compound & space group & method & remark & net spin moment [Bohr magnetons per atom] & measured \\
\hline
LiAlCl$_4$ (lithium aluminium chloride) & P2$_1$/c & PBE0 & - & 0.00 & - \\
barium nickel tantalum oxide (Ba$_2$NiTaO$_6$) & Fm-3m & DFT-r2SCAN & the magnetic order is undecided & 0.10 & - \\
Pb2S & P63/mmc & r2SCAN+rVV10 & - & 0.00 & - \\
intermetallic VPd$_2$ & Pnma & DFT-r2SCAN & - & 0.00 & - \\
gallium vanadium fluoride (GaVF$_3$) & Imma & r2SCAN+U & - & 0.00 & - \\
TeF2 & Pnn2 & r2SCAN+rVV10 & - & 0.00 & - \\
zirconium manganese boride (Zr$_2$MnB$_6$) & Pbam & DFT-r2SCAN & - & 0.00 & - \\
scandium tungsten nitride (ScW$_2$N$_5$) & P2$_1$/c & DFT-r2SCAN & - & 0.00 & - \\
chromium sulfide (Cr$_5$S$_6$) & C2/m & DFT-r2SCAN & - & 0.00 & Cr5S6 (ordered NiAs type, P-31c): saturation moment per atom 0.05 μB (maximum value, in ferrimagnetic state above 158 K) \\
rutile-like Mn(dca)2 & - & DFT-r2SCAN & - & 0.00 & - \\
Bi2CoAlO6 & R3 & r2SCAN+rVV10 & - & 0.00 & - \\
mercury zinc oxide (HgZn$_2$O$_3$) & C2/c & r2SCAN+rVV10 & - & 0.00 & - \\
MgF$_2$ (magnesium difluoride) & Pn-3m & DFT-r2SCAN & - & 0.00 & - \\
lithium niobium oxide (Li$_3$NbO$_3$) & C2/m & DFT-r2SCAN & - & 0.00 & - \\
intermetallic MgAu & P4$_2$/mmc & DFT-r2SCAN & - & 0.00 & - \\
strontium titanium niobium nitride (SrTiNb$_2$N$_5$) & P2$_1$/c & DFT-r2SCAN & - & 0.00 & - \\
intermetallic NiGa & C2/m & DFT-r2SCAN & - & 0.00 & - \\
gallium hafnium oxide (Ga$_2$HfO$_5$) & Pbam & DFT-r2SCAN & - & 0.00 & - \\
ZnNi$_2$GeO$_5$ & C2 & r2SCAN+U & - & 0.00 & - \\
Mg4Si & P4/mmm & DFT-r2SCAN & - & 0.00 & - \\
nickel vanadium oxide (Ni$_3$VO$_5$) & C2/m & r2SCAN+U & - & 0.06 & - \\
nickel beryllium boride (Ni$_2$Be$_3$B) & P6$_3$/mmc & DFT-r2SCAN & - & 0.00 & - \\
HfInPo & P4/nmm & r2SCAN+rVV10 & - & 0.00 & - \\
cobalt aluminum silicide (CoAlSi) & F-43m & DFT-r2SCAN & - & 0.00 & - \\
NaBaAlTeO$_6$ & F-43m & DFT-r2SCAN & - & 0.00 & - \\
manganese hafnium molybdenum nitride (MnHf$_2$MoN$_2$) & Pmma & DFT-r2SCAN & - & 0.00 & - \\
titanium iridium phosphide (TiIrP) & F-43m & HSEsol & - & 0.00 & - \\
gallium oxide (Ga$_4$O$_3$) & C2/m & DFT-r2SCAN & - & 0.00 & - \\
copper cadmium oxide (Cu$_2$CdO$_2$) & I4$_1$/amd & r2SCAN+U+rVV10 & - & 0.00 & - \\
Co2Pt8Be7Ga3 & P4/mmm & DFT-r2SCAN & the magnetic order is undecided & 0.00 & - \\
intermetallic LaCrGa$_3$ & Pm-3m & SCAN & - & 0.21 & - \\
intermetallic CoRh$_2$ & P6$_3$/mmc & DFT-r2SCAN & - & 0.00 & - \\